DFT results

Si(100)-(2×1) slab with one OH at the same end of every dimer in a row and one H at the opposite end, N atom (in C6H19N3Sn; bonded to H, 2 C and Sn; donating an H bond to O) of reacted Sn(NMe2)4 (split into C6H19N3Sn (with H from the slab, on Si) and C2H6N (on Si)), coverage 0.85 per nm²
functional: PBEsol ΔSCF on r2SCAN+rVV10 geometries
remark: its lab check passed, but had no case like this; other products may be lower
nitrogen 1s ionisation energy referred to the adsorbate-free surface's vacuum level after calibration against a single measured line: 404.37 eV

a-InGaZnO$_{4}$ (6.9 OH/nm²), C atom (bonded to H and 2 C, and to Ga of the surface) of intact adsorbed InCp, coverage 0.86 per nm²
functional: r2SCAN+rVV10
remark: one small patch, and a learned potential made the glass; the surface is metastable, as it has a lower form; partly dissociated, with a bond stretched by over 18%
internuclear distance of the carbon-hydrogen bond: 1.09 angstrom
smallest bonded C–C distance: 1.43 angstrom
C-C bond length (max): 1.45 angstrom
adsorbate–surface C–Ga bond length: 2.22 angstrom
z coordinate relative to the highest non-hydrogen atom of the slab without adsorbate: -1.1 angstrom

a-SiO$_{2}$ (4.1 OH/nm²), reaction O-[C8H11O2Si]* + Hf(NMe2)4 → O-Hf(NMe2)3* + [C8H11O2Si]NMe2 (Hf(NMe2)4 = tetrakis(dimethylamido)hafnium) at a full inhibitor layer of trimethoxy(phenyl)silane (bound by SiPh(OMe)3 + H* → SiC8H11O2* + CH4O; 2.1 per nm²), 1.45 nm² cell, gas at 10 Pa
functional: transition-state theory on r2SCAN+rVV10
remark: not checked against measurements; one patch of a glass that a learned potential made; the slab has a lower form; with estimated vibrations
log₁₀ of the net reaction rate per surface site (s⁻¹) at 150 °C, side reactions ignored: -13.9
log₁₀ of the net reaction rate per surface site (s⁻¹) at 250 °C, side reactions ignored: -12.6
log₁₀ of the net reaction rate per surface site (s⁻¹) at 350 °C, side reactions ignored: -11.7

cyclo[CH(O)CHCHCHCH]* + * → cyclo[CCH(O)CHCHCH]* + H* over Ru(10$\bar{1}$5)
functional: harmonic transition-state theory on r2SCAN+rVV10//rev-vdW-DF2
remark: the same calculation in rev-vdW-DF2 missed its lab check on barriers
log10 k$_{fwd}$ (s⁻¹) at 200 °C: 9.6
log10 k$_{fwd}$ (s⁻¹) at 300 °C: 10.2
log10 k$_{fwd}$ (s⁻¹) at 400 °C: 10.6
log₁₀(k_−1/s⁻¹), reverse step, per site with θ = 1 for each reacting adsorbate, T = 300 °C: 6.8

interstitial H in amorphous In-Zn oxide (In:Zn = 5:1), 174-atom sample no. 5, Fermi level at the conduction band minimum, against ½H2
functional: DD-PBE0
remark: a learned potential made the glass; not checked against measurements; includes a lasting rearrangement of the glass
ΔE$_{f}$ of OH adjacent to two trapped electrons at its lowest-energy site (q = -1): -0.40 eV

monoclinic HfO$_{2}$ in P2$_{1}$/c, Rh$_{\mathrm{Hf}}$ center, charge -3, atom: O with 2 Hf at 2.01 to 2.10 Å and 1 Rh at 2.10 Å, 2.1 Å from the defect
functional: PBEsol ΔSCF on r2SCAN geometries
remark: such values missed their lab check
oxygen 1s core-electron binding energy minus its value at the same site in the defect-free lattice: -0.81 eV
O 1s binding energy minus its site-averaged value in the defect-free lattice: -1.04 eV

C54 TiSi2(001) / about 5 Å of melt-quenched TiN / C54 TiSi2(001) junction, mean of 3 small samples, listed from the bottom up, close-packed rows parallel, with a the shortest axis and c the longest
functional: r2SCAN + Landauer transport
remark: this method missed its lab check on sharp joins of pure metals; a learned potential made the glass; the film has reacted with the leads
resistance-area product: 3.84 fΩ m²

amorphous In-Ga-Zn oxide (In:Ga:Zn = 2:3:1), Ga atom (bonded to 4 O; 2.35 Å from the defect) at interstitial H (charge +1; as a hydroxyl; nearest metals Ga at 2.4 Å, In at 2.6 Å, In at 2.9 Å, Zn at 3.0 Å and Ga at 3.1 Å)
functional: HSE06 on r2SCAN geometries
remark: such values missed their lab check; a learned potential made the glass; includes a lasting rearrangement of the glass
⁷¹Ga quadrupole coupling constant (C_Q): 17.5 MHz

gaseous Ru(CO)(PMe3)⁺, cation of: carbonyl(trimethylphosphine)ruthenium
functional: ωB97M-V//ωB97X-D3(BJ)
spin degeneracy of the electronic ground state: 2

beta-Ga$_{2}$O$_{3}$, Cr$_{\mathrm{Ga}}$ center, on the Ga site with 6 O neighbours at a mean 2.00 Å, net spin 1 μB at charge +2 and 2 μB at charge +1, in a metastable form at charge +2
functional: DD-r2SCAN
remark: may be a broken-symmetry spin state
(+2/+1) thermodynamic transition level above the valence band edge: 0.75 eV
(+2/+1) thermodynamic transition level below the conduction band edge: 4.79 eV

Mg on In's site with added H near the interface of amorphous HfO2 on amorphous In2O3, 3.0 Å into the amorphous In2O3 from interface 1
functional: r2SCAN meta-GGA
remark: one site in one model; its depth differs with its charge; this method missed its lab check
O-H bond distance, charge state +2: 0.979 angstrom
harmonic wavenumber of the O-H stretching vibration for charge state +2: 3480 cm⁻¹
O-H stretching-mode wavenumber including anharmonicity, charge state +2: 3234 cm⁻¹
harmonic ν(O-D) at q = +2: 2533 cm⁻¹
O-D stretch frequency including anharmonicity, defect charge +2: 2404 cm⁻¹

an antiparallel bilayer of SnSe2 in AbC AcB stacking, at -2% biaxial strain, sites lettered from the bottom, anions in capitals
functional: rev-vdW-DF2
remark: not checked against measurements
absolute VBM position (referenced to the vacuum above): -5.884 eV
conduction band minimum relative to the top vacuum level: -5.450 eV

CH2OH adsorbed on Mo(110) precovered with 4.5 N(CH3)2 per nm², 1.12 nm² cell
functional: rev-vdW-DF2
remark: the layer rearranges into a higher form than its reference, and a lower one may exist
q$_{ads}$ (Bader): -0.59 e
adsorption-induced work function change: -0.10 eV
harmonic ν$_{max}$ of the adsorbate: 3517 cm⁻¹

splitting of chemisorbed CH$_{3}$CH into adsorbed CH$_{3}$C and a hydrogen adatom on Si-terminated CoSi$_{2}$(111)
functional: RPBE//rev-vdW-DF2
remark: not checked against measurements
reaction energy E$_{rxn}$, non-interacting separate adsorbates: 0.63 eV

Si dangling bond (backed by three C) with added SH near the interface of SiO2 on the polar faces of 4H-SiC, 0.8 Å into the 4H-SiC from interface 1, the Si face, (0001), of 4H-SiC against SiO2
functional: HISS
remark: one site in one model; the site was built around H, so may be tight; a lower structure may be missing; the passivant also bonds to other atoms; not checked against measurements
E$_{b}$ (positive if bound) relative to an isolated SH radical at fixed charge 0: 1.71 eV
binding energy (positive if bound) relative to a free SH radical (Fermi level at mid-gap of 4H-SiC): 1.56 eV
binding energy (positive if bound) relative to a free SH radical (Fermi level at the CBM of 4H-SiC): 1.58 eV

amorphous indium gallium oxide with an atomic In:Ga ratio of 1:5, O atom (bonded to 1 In and 2 Ga; 2.70 Å from the defect) at an O vacancy holding one H (charge -1; as H on metal; the missing O was bonded to 3 Ga; nearest metals Ga at 1.9 Å, Ga at 2.0 Å, Ga at 2.6 Å, Ga at 3.2 Å and Ga at 3.4 Å)
functional: LAK on r2SCAN geometries
remark: such values missed their lab check; a learned potential made the glass; metals trap two of the electrons, and in HSE06 such forms are almost never as stable as charge +1
oxygen-17 quadrupolar coupling C_Q: 4.65 MHz